DFT results

| compound | symmetry | system | theory | remark | result |
|---|---|---|---|---|---|
| Ag2Al2Cu3 | R3m | neutral Ag-site vacancy (next to 9 Ag and 3 Cu), vs. pure elements, 28 atoms/cell | r²SCAN+D3(BJ) | - | defect formation energy 0.9 eV |
| scandium sesquitelluride (Sc2Te3) | C2/m | (010) facet, 18.2-Å-thick slab | MS1 | doubtful: it includes the strain energy of another functional's geometry | surface energy γ 0.3 J m-2 |
| CoNi5 | Cmmm | (010) facet, 10.4-Å-thick slab | HSE06 hybrid DFT | - | theoretical bandgap 0.0 eV |
| CaMoO5Pb | Imm2 | - | r2SCAN meta-GGA | - | median optical transition energy E_med 6.860 eV |
| Ge2ScY2 | P4/mbm | (100) facet, 7.3-Å-thick slab | HISS | - | density of states N(E) averaged over approximately EF ± 0.2 eV 1.043 states/eV per atom |
| KScS2 | R-3m | (11-20) surface, 9.5 Å film | HSE06 hybrid DFT | - | theoretical direct gap Eg,dir 2.745 eV |
| Pt3Sn4 | C2/m | - | r2SCAN meta-GGA | - | density of states N(E) averaged over approximately EF ± 0.4 eV 0.306 states/eV per atom |
| sodium aurate (NaAuO2) | Cmcm | - | GGA-PBEsol | - | volume 15 Å^3/atom |
| Ti2CrPt9 | P4/mmm | Mo substituting for Cr, 1 in 4 | r²SCAN+rVV10 | - | density of states N(E) averaged over approximately EF ± 0.4 eV 0.620 states/eV per atom; spin polarisation near the Fermi level 35.70 %; maximum atom-resolved spin moment 3.642 Bohr magnetons |
| CGeY3 | Cmcm | (100) facet, 3.7-Å-thick slab | GGA-PBEsol | - | density of states N(E) averaged over approximately EF ± 0.4 eV 0.861 states/eV per atom |
| Co2GeMoSi2Ti3 | Pm | - | r²SCAN+rVV10 | - | density of states N(E) averaged over approximately EF ± 0.4 eV 0.529 states/eV per atom |
| RuTi3 | Cmcm | (010) facet, 4.4-Å-thick slab | HSE12s | doubtful: it includes the strain energy of another functional's geometry | surface energy γ 2.2 J m-2 |
| As2BaCaZn | Cmc2_1 | (110) facet, 4.2-Å-thick slab | r2SCAN meta-GGA | doubtful: it includes the strain energy of another functional's geometry | surface energy γ 0.7 J m-2 |
| BiCsSTe | R3m | (11-20) facet, 8.7-Å-thick slab | HLE17 | - | electron affinity 2.9 eV |
| Al5InN4P2 | Cm | Fe-for-Al substitution (site 3 of 5), 1 of 15 replaced | BEEF-vdW | doubtful: it includes the strain energy of another functional's geometry | ΔE_sub 2.1 eV |
| 2H graphite (carbon) | - | substitutional Zn impurity (site 1 of 2), 1 of 48 replaced | r²SCAN+rVV10 | doubtful: the moment doesn't fit the electron count, so bands are partly filled on this k-mesh | theoretical E_LUMO − E_HOMO 0.000 eV |
| WP2 | C2/m | - | OFR2 | - | density of states N(E) averaged over approximately EF ± 0.4 eV 0.321 states/eV per atom |
| CoTaTe2 | P2_1/c | 2D sheet, 2-layer slab | rVV10 | - | work function φ 4.5 eV |
| Ba2O6RuSb2Sr | P-3m1 | - | BLYP | - | theoretical bandgap 0.0 eV |
| Co2NiPd | P-6m2 | (11-20) facet, 3.8-Å-thick slab | GGA-PBEsol | - | surface energy γ 2.4 J m-2 |
| CaLa5S8 | I-4 | Zr-for-La substitution (site 1 of 2), 1 of 10 replaced | PET-OMat-S (machine-learned potential) | - | ΔE_sub 2.2 eV |
| CoRuY2 | - | (110)-oriented slab, roughly 7 Å in thickness, outermost Co sites occupied by Fe | GGA-PBEsol | - | mean nearest-neighbor separation 2.806 Å; thickness d from the bottommost to the topmost atom 4.872 Å; nearest-neighbour separation between a substitutional atom and the host film 2.764 Å |
| ZrCd | P4/nmm | (110) surface, 4.3 Å film | GGA-PBEsol | - | density of states N(E) averaged over approximately EF ± 0.2 eV 1.060 states/eV per atom |
| Ca4Cu2O3S3 | C2 | - | r2SCAN meta-GGA | - | density 3.513 g/cm³; mean nearest-neighbor separation 2.155 Å; lattice parameter a 5.556 Å; cell length b 13.46 Å; unit-cell parameter c 5.519 Å; angle between the a and c axes of the conventional cell 98.83 degrees |